Computed values

compound, symmetry, system, method, remark, result
Si-rich a-SiN:H with 13 at.% H (Si52N56H16 model), -, "reaction Si-N + NH3 → Si-NH2 + H-N of one molecule with one Si-N bond, at one 1.78 Å bond picked as typical, with the attacked Si bonded to 3 N and 1 Si, and the leaving N to 3 Si at angles of 116° and 122° to the bond", r2SCAN on r2SCAN+rVV10 geometries, "barely checked against measurements; the glass is a bond-switching model; probably about 0.2 eV too low, to judge by coupled cluster on molecules; the attacked bond doesn't fully break", transition-state energy (relative to the free gas and the empty glass) 2.20 eV; activation barrier (from the molecule's lowest state beside the bond) 2.56 eV
amorphous oxide with a metal composition of In:Ga:Zn = 3:1:2, -, "O atom (bonded to 1 In and 2 Ga at 1.84 to 2.34 Å), defect-free, melt-quenched sample 6", HSE06 on r2SCAN geometries, such values missed their lab check; a learned potential made the glass, quadrupole coupling C_Q of ¹⁷O 4.62 MHz
beta-Ga2O3, -, "oxygen self-interstitial, charge -2, atom: O with 4 Ga at 2.03 to 2.10 Å and 3 O at 2.38 to 2.41 Å, part of the defect", HSE06 ΔSCF on r2SCAN geometries, such values missed their lab check, core-level O 1s binding-energy shift (relative to the mean over O's sites in the perfect crystal) -2.38 eV
zinc indium gallium oxide (ZnInGaO4), R3m, "substitutional scandium on the zinc site, modeled as ordered, 1 x 10^20 defects per cm^3 of charge +1, ignoring phonon scattering by free carriers, mean over all directions", r2SCAN + T-matrix and Boltzmann transport, "this method missed its lab check on dopants that give free carriers; the defect's scattering is probably a little low; the real, disordered material conducts heat much less well", lattice thermal conductivity at 300 K (free paths limited by boundaries to 20 nm) 5.45 W/(m K); lattice thermal conductivity at 300 K (free paths limited by boundaries to 100 nm) 9.76 W/(m K); lattice thermal conductivity at 300 K (free paths limited by boundaries to 1000 nm) 16.7 W/(m K)
amorphous Al2O3 with 7.2 F per nm², -, "N atom (bonded to 2 C and Si, and to Al of the surface) of intact adsorbed SiH(NMe2)3, coverage 0.90 per nm²", r2SCAN ΔSCF on r2SCAN+rVV10 geometries, "its lab check passed, but had no case like this; one small patch, and a learned potential made the glass; the surface is metastable, as it has a lower form", "core-level N 1s binding energy (from the vacuum level of the adsorbate-free surface, calibrated to one measured line) 405.98 eV"
bare Mo(110) slab, -, "reaction MoCp2H2 → MoH(C5H5)2* + H* (MoCp2H2 = bis(cyclopentadienyl)dihydridomolybdenum) at a full inhibitor layer of acetic acid (bound by AcOH → C2H3O* + O* + ½ H2; 3.9 per nm²), 1.54 nm² supercell", r2SCAN+rVV10, a spectator ligand has slipped on or left its metal, reacting Mo-H distance at the transition state (shorter of two) 1.92 Å; reacting Mo-H distance at the transition state (longer of two) 2.17 Å
ordered Hf0.5Zr0.5O2, P21, "substitutional copper on the hafnium site, alloy with ordered site occupancies", G₀W₀@r2SCAN + r2SCAN relaxation energies, less sure for a partly filled d or f shell; the host's gap may be too narrow; not converged with the cell's size; not checked against measurements, transition level above valence band (-2/-3) 4.33 eV
β-ZrF4(100) with one additional formula unit of ZrF4, -, "reaction Zr(CH3)3* + F* → ZrF(CH3)3(g) at the added Zr atom (originally bonded to 6 F), 1.54 nm² surface cell", RPBE//r2SCAN+rVV10, not checked against measurements, desorption energy of the etch product 0.16 eV
gas-phase dissociative ionization e⁻ + tBu-dad → (CH3)2CNCHCHNC(CH3)3 + CH3⁺ + 2 e⁻, -, "parent molecule: 1,4-di-tert-butyl-1,4-diazabutadiene", r2SCAN-D4//ωB97X-D3(BJ), -, thermochemical threshold energy at 0 K 12.50 eV
gas-phase reaction [IrCl(PF3)2]2 → 2 IrCl(PF3)2, -, -, a collision-limit estimate on ωB97M-V//PBE0-D3(BJ), not checked against measurements, log10 of an upper bound on the high-pressure rate constant in s⁻¹ (200 °C) -5.0; log10 of an upper bound on the high-pressure rate constant in s⁻¹ (300 °C) -0.6; log10 of an upper bound on the high-pressure rate constant in s⁻¹ (400 °C) 2.4
SiO2 on the polar faces of 4H-SiC, -, Si atom (bonded to 4 C at 1.80 to 1.87 Å; bonded to the added C; 3.5 Å into the 4H-SiC from the interface at the C face (000-1) of 4H-SiC) at interstitial C (charge +1; spin moment 1 μB; 5.3 Å into the 4H-SiC from the interface at the C face (000-1) of 4H-SiC) in a stack, PBEsol ΔSCF on HSE06 geometries, atoms' shifts narrowly missed their lab check; one small model of the interface; the frozen core made Si's shifts 12% too large in test molecules, initial-state part of the Si 2p shift (relative to the same atom without the defect) 0.31 eV; final-state (screening) part of the Si 2p shift (relative to the same atom without the defect) -0.05 eV
the gas-phase reaction In(OMe)3 + H2S → In(OMe)2(SH) + MeOH, -, -, transition-state theory on r2SCAN-D4//PBE0-D3(BJ), not checked against measurements; the reactants first form a complex; the barrier from the reactants' complex may be much higher; at the collision or kT/h limit, log10 of the rate per molecule in s⁻¹ under 100 Pa of the co-reactant (200 °C) 6.8; log10 of the rate per molecule in s⁻¹ under 100 Pa of the co-reactant (300 °C) 6.8
gas-phase reaction Mg(OH)2 → Mg(OH) + OH, -, -, CCSD(T)//PBE0-D3(BJ), not checked against measurements, bond dissociation enthalpy at 298 K 454.4 kJ/mol
"SiCl4 adsorbed on zinc-blende ZnS(110), with one H2S for each top Zn, a third of them split into SH and H", -, "coverage 0.82 per nm², intact", r2SCAN+rVV10 in VASP, not checked against measurements, adsorption energy (negative if bound) -0.41 eV
P21/c monoclinic HfO2 with 6.25% Al and 6.25% Y cation-site substitution and 3.12% compensating O-site vacancies, -, "fully relaxed, single Hf28Al2Y2O62 SQS", r2SCAN+rVV10, -, monoclinic angle 99.4 degrees; volume per cation site 34.38 Å³
amorphous SiO2 with 4.1 OH per 100 Å² of surface, -, "reaction Ru(tmm)(CO)3 → Ru(tmm)(CO)2* + CO (Ru(tmm)(CO)3 = tricarbonyl(trimethylenemethane)ruthenium) at a full inhibitor layer of 2,2,6,6-tetramethyl-3,5-heptanedione (enol) (bound by Hthd + OH* → C11H19O2* + H2O; 1.4 per nm²), 1.45 nm² supercell", ωB97M-V//r2SCAN+rVV10, not checked against measurements; one patch of a glass that a learned potential made; the reference layer relaxed to a lower form; the slab has a lower form, reaction energy (from the separated reactants to the adsorbed products) 0.73 eV